| crystal | space group | case | method | remark | result |
|---|---|---|---|---|---|
| ordered W1.5Mo0.5Cr | P4/mmm | - | DFT (LDA) | doubtful: it includes the strain energy of another functional's geometry | E_f 0.1 eV/atom |
| MgRuO4 | Pnc2 | - | DFT (LDA) | - | electronic DOS in a window of about ±0.4 eV centered on the Fermi energy 0.632 states/eV per atom |
| Au2In | I4/mcm | (101) face, 13.6 Å thick film | DFT (LDA) | - | calculated band-gap energy 0.0 eV |
| EuAg4In8 | C2/m | Li-on-Ag substitution, 1/8 substitution | HSEsol | - | electronic DOS in a window of about ±0.4 eV centered on the Fermi energy 0.283 states/eV per atom; spin polarisation of the electronic states near the Fermi level 0.55 %; net spin magnetic moment per cell 14.2 μ_B; largest on-site spin moment 7.019 μ_B |
| cubic dititanium carbide | - | La-on-Ti substitution, 1/32 substitution | optB88-vdW | - | electronic DOS in a window of about ±0.4 eV centered on the Fermi energy 0.604 states/eV per atom |
| MgTi2C | R-3m | N substituting for C, 1 in 7 | DFT-PBEsol | - | substitution energy -2.0 eV |
| magnesium tin nitride | - | (100) slab, thickness ≈ 9 Å, indexed as {10-10} in the underlying hexagonal cell, Pb substituted for the outermost Sn | HSE12 | - | E_vac − E_CBM 4.5 eV |
| Li2BaGeO4 | I-42m | (100) face, 10.8 Å thick film | rigid-ion Morse (force field) | - | γ_surf 0.9 J m⁻² |
| RbGeO6I | P312 | neutral Ar interstitial defect, 27-atom host supercell, chemical potentials taken from the elemental phases | PBEsol+D3(BJ) | doubtful: it includes the strain energy of another functional's geometry | E_form 0.8 eV |
| InAl2As3 | Cc | Pb-on-In substitution, 1/8 substitution | DFT-HSE06 | - | calculated max. energy gap near EF 1.181 eV; calculated HOMO-LUMO gap 0.000 eV |
| Ca2V2O7 | C2/m | - | DFT-r2SCAN | doubtful | electron band mass 2.07 m₀ |
| RbSnCl2I | P21/m | (001) surface, 8.2 Å film | r2SCAN+D3(BJ)-ATM | doubtful: the cell's symmetry or starting geometry may have kept it from a lower structure | ionization energy 5.4 eV |
| Ag3Cu | P4/nmm | Au-on-Cu substitution, doped with 12.5% gold | DFT-r2SCAN | - | unit-cell parameter a 2.879 angstrom; cell length c 15.50 angstrom; average of the 13 shortest interatomic distances from the doping site 2.792 angstrom; atomic volume change ΔΩ/Ω0 1.524 % |
| IrPd3Ni4Si8 | Cm | neutral Pd interstitial, 32-atom cell, from the pure elements | PET-MAD-S 1.6 (machine-learned potential) | - | E_form 0.1 eV |
| TaNbMoAl9 | Cm | neutral Al monovacancy (next to 8 Al, 3 Mo and 1 Ta), supercell of 36 atoms | r2SCAN+rVV10 | - | electronic DOS in a window of about ±0.4 eV centered on the Fermi energy 0.195 states/eV per atom; net spin magnetic moment per cell 0.000 μ_B; largest on-site spin moment 0.000 μ_B |
| Cd2Zn2S3Se | Amm2 | In substituting for Zn, 1 in 8 | DFT-r2SCAN | - | unit-cell parameter a 4.036 angstrom; lattice parameter b 8.106 angstrom; cell length c 11.61 angstrom; average of the 4 shortest interatomic distances from the doping site 2.614 angstrom; atomic volume change ΔΩ/Ω0 2.701 % |
| YPd2Sb | P63/mmc | (11-20) face, 11.3 Å thick film | optB88-vdW | - | electronic DOS in a window of about ±0.2 eV centered on the Fermi energy 0.585 states/eV per atom |
| AuAgF6 | P312 | Pd-on-Ag substitution, 1/6 substitution | DFT-HSE06 | doubtful: the cell isn't fully relaxed | substitution energy -0.2 eV |
| SrRh2Zn2 | I4/mmm | neutral Rh monovacancy (4-fold site), 30-atom host supercell, chemical potentials taken from the elemental phases | r2SCAN+SOC | doubtful: it includes the strain energy of another functional's geometry | E_form 0.5 eV |
| Ni2ZrGe2 | I4/mmm | Zn substituting for Ge, 1 in 10 | DFT-HSE06 | - | substitution energy 1.3 eV |
| Zr4IrPt7Ag4 | C2 | long dopant–dopant distance | DFT-HSE06 | doubtful: it includes the strain energy of another functional's geometry | defect pairing energy (negative when pairing is favourable) 0.048 eV |
| Ta2Au | I4/mcm | - | DFT-r2SCAN | - | mass per unit volume 17.02 g cm⁻³; mean NN distance 2.684 angstrom; unit-cell parameter a 6.515 angstrom; cell length c 5.139 angstrom; mean bond length at the Ta site for 5-fold coordination 2.786 angstrom |
| CaLa2CSn | P2/m | Si-on-Sn substitution, 1/6 substitution | DFT-HSE06 | - | electronic DOS in a window of about ±0.4 eV centered on the Fermi energy 0.171 states/eV per atom |
| HNiOCl | R3m | (010) face, 6.5 Å thick film | DFT-HSE06 | doubtful: it includes the strain energy of another functional's geometry | γ_surf 0.4 J m⁻² |
| VHfNbC3 | P3m1 | (11-20) face, 9.4 Å thick film | HSE12s | - | calculated band-gap energy 0.0 eV |
| YSc2RhAl3Si2 | Amm2 | neutral Si monovacancy, supercell of 36 atoms | DFT-r2SCAN | - | mean radial displacement of the defect's first coordination shell (positive outward) 0.005 angstrom; maximum change in position of a host atom 0.055 angstrom |
| Sr4Bi2Sb | I-42d | neutral Sr self-interstitial, 28-atom host supercell, chemical potentials taken from the elemental phases | DFT (LDA) | doubtful: it includes the strain energy of another functional's geometry | E_form -0.3 eV |
| BaBi3 | Pm-3m | (311) face, 6.1 Å thick film | DFT-r2SCAN | - | electronic DOS in a window of about ±0.2 eV centered on the Fermi energy 0.374 states/eV per atom |
| ordered Ge0.75Si0.25 | C2 | - | DFT-r2SCAN | - | unit-cell parameter a 8.325 angstrom; lattice parameter b 8.288 angstrom; cell length c 7.011 angstrom |
| Pb3SnSe4 | P4/mmm | (110) face, 15.1 Å thick film | DFT-HSE06 | - | calculated band-gap energy 0.7 eV |
| RuPtNi2Al4 | P4mm | - | DFT-PBEsol | - | min. optical phonon freq. at Γ (imag. as negative) 84.82 cm-1 |
| Nb5Se4 | I4/m | Li-on-Nb substitution (7-fold site), 1/15 substitution | r2SCAN+D3(BJ)-ATM | - | substitution energy -0.9 eV |